Computed values

## La<sub>2</sub>GeTe (space group Pmmn)
r²SCAN+rVV10 results
solar energy absorption of an opaque layer: 63 %
T<sub>vis</sub> of a 10 nm film: 42 %
hyperbolic bandwidth: 0.00 eV
mean ε2 over 800–2500 nm (interband only, no Drude term): 13

## Ba<sub>3</sub>Sn<sub>2</sub>Ge<sub>4</sub> (space group C2/m)
r2SCAN results
solar energy absorption of an opaque layer: 54 %
T<sub>vis</sub> of a 10 nm film: 23 %
hyperbolic bandwidth: 0.00 eV
mean ε2 over 800–2500 nm (interband only, no Drude term): 12

## Ba<sub>2</sub>RhAg (space group Amm2)
r2SCAN results
solar energy absorption of an opaque layer: 48 %
T<sub>vis</sub> of a 10 nm film: 31 %
hyperbolic bandwidth: 0.00 eV
mean ε2 over 800–2500 nm (interband only, no Drude term): 28

## EuBN<sub>2</sub> (space group R-3c)
r2SCAN results
solar energy absorption of an opaque layer: 76 %
T<sub>vis</sub> of a 10 nm film: 77 %
hyperbolic bandwidth: 0.00 eV
mean ε2 over 800–2500 nm (interband only, no Drude term): 10

## Cs2Hg2SnBr4 (space group I4/mmm)
r²SCAN+rVV10 results
solar energy absorption of an opaque layer: 66 %
T<sub>vis</sub> of a 10 nm film: 81 %
hyperbolic bandwidth: 1.41 eV
mean ε2 over 800–2500 nm (interband only, no Drude term): 7.4

## BaCaCuSi3 (space group Fmmm)
r2SCAN results
solar energy absorption of an opaque layer: 58 %
T<sub>vis</sub> of a 10 nm film: 33 %
hyperbolic bandwidth: 0.00 eV
mean ε2 over 800–2500 nm (interband only, no Drude term): 14

## SbSe (space group C2/m)
r²SCAN+rVV10 results
solar energy absorption of an opaque layer: 57 %
T<sub>vis</sub> of a 10 nm film: 29 %
hyperbolic bandwidth: 0.00 eV
mean ε2 over 800–2500 nm (interband only, no Drude term): 13

## LaEuCoH<sub>6</sub> (space group F-43m)
r2SCAN results
solar energy absorption of an opaque layer: 73 %
T<sub>vis</sub> of a 10 nm film: 56 %
mean ε2 over 800–2500 nm (interband only, no Drude term): 7.8

## AgRhSnS3 (space group Cmcm)
r2SCAN results
solar energy absorption of an opaque layer: 62 %
T<sub>vis</sub> of a 10 nm film: 37 %
hyperbolic bandwidth: 0.00 eV
mean ε2 over 800–2500 nm (interband only, no Drude term): 8.0

## LaY5P6 (space group C2/m)
r2SCAN results
solar energy absorption of an opaque layer: 64 %
T<sub>vis</sub> of a 10 nm film: 43 %
hyperbolic bandwidth: 0.00 eV
mean ε2 over 800–2500 nm (interband only, no Drude term): 7.2

## Eu<sub>3</sub>In<sub>2</sub>P<sub>4</sub> (space group Pnnm)
r²SCAN+rVV10 results
solar energy absorption of an opaque layer: 67 %
T<sub>vis</sub> of a 10 nm film: 54 %
hyperbolic bandwidth: 0.00 eV
mean ε2 over 800–2500 nm (interband only, no Drude term): 9.0

## Ca2ZnSn3 (space group P63/mmc)
r2SCAN results
solar energy absorption of an opaque layer: 48 %
T<sub>vis</sub> of a 10 nm film: 13 %
hyperbolic bandwidth: 0.00 eV
mean ε2 over 800–2500 nm (interband only, no Drude term): 7.5

## Ta<sub>4</sub>ZnC<sub>3</sub> (space group P6<sub>3</sub>/mmc)
r2SCAN results
solar energy absorption of an opaque layer: 43 %
T<sub>vis</sub> of a 10 nm film: 16 %
hyperbolic bandwidth: 0.00 eV
mean ε2 over 800–2500 nm (interband only, no Drude term): 38

## SrAgBi (space group Pnma)
r²SCAN+rVV10 results
solar energy absorption of an opaque layer: 54 %
T<sub>vis</sub> of a 10 nm film: 19 %
hyperbolic bandwidth: 0.00 eV
mean ε2 over 800–2500 nm (interband only, no Drude term): 6.6

## Rh<sub>3</sub>SnB (space group P4/mbm)
r2SCAN results
solar energy absorption of an opaque layer: 45 %
T<sub>vis</sub> of a 10 nm film: 19 %
hyperbolic bandwidth: 0.00 eV
mean ε2 over 800–2500 nm (interband only, no Drude term): 30

## Ba<sub>3</sub>RuO<sub>7</sub> (space group P4/mbm)
r2SCAN results
solar energy absorption of an opaque layer: 66 %
T<sub>vis</sub> of a 10 nm film: 53 %
hyperbolic bandwidth: 0.00 eV
mean ε2 over 800–2500 nm (interband only, no Drude term): 9.6

## TbAuGe (space group P6<sub>3</sub>mc)
r2SCAN results
solar energy absorption of an opaque layer: 46 %
T<sub>vis</sub> of a 10 nm film: 11 %
hyperbolic bandwidth: 0.00 eV
mean ε2 over 800–2500 nm (interband only, no Drude term): 13

## CuAuGa2Se4 (space group I-42m)
r2SCAN results
solar energy absorption of an opaque layer: 71 %
T<sub>vis</sub> of a 10 nm film: 61 %
hyperbolic bandwidth: 0.00 eV
mean ε2 over 800–2500 nm (interband only, no Drude term): 3.6

## LaRhP<sub>2</sub> (space group R-3m)
r2SCAN results
solar energy absorption of an opaque layer: 50 %
T<sub>vis</sub> of a 10 nm film: 26 %
hyperbolic bandwidth: 0.00 eV
mean ε2 over 800–2500 nm (interband only, no Drude term): 26

## Ag<sub>2</sub>CuSbS<sub>4</sub> (space group I-42m)
r2SCAN results
solar energy absorption of an opaque layer: 72 %
T<sub>vis</sub> of a 10 nm film: 72 %
hyperbolic bandwidth: 0.00 eV
mean ε2 over 800–2500 nm (interband only, no Drude term): 7.2

## black P (space group Cmce)
r²SCAN+rVV10 results
solar energy absorption of an opaque layer: 66 %
T<sub>vis</sub> of a 10 nm film: 48 %
hyperbolic bandwidth: 0.00 eV
mean ε2 over 800–2500 nm (interband only, no Drude term): 1.5

## Rh<sub>3</sub>Si<sub>7</sub> (space group Im-3m)
r2SCAN results
solar energy absorption of an opaque layer: 51 %
T<sub>vis</sub> of a 10 nm film: 19 %
mean ε2 over 800–2500 nm (interband only, no Drude term): 9.5

## ZrPSe (space group Immm)
r2SCAN results
solar energy absorption of an opaque layer: 59 %
T<sub>vis</sub> of a 10 nm film: 35 %
hyperbolic bandwidth: 0.00 eV
mean ε2 over 800–2500 nm (interband only, no Drude term): 11

## PuAlSiH (space group P-6m2)
r2SCAN results
solar energy absorption of an opaque layer: 52 %
T<sub>vis</sub> of a 10 nm film: 25 %
mean ε2 over 800–2500 nm (interband only, no Drude term): 24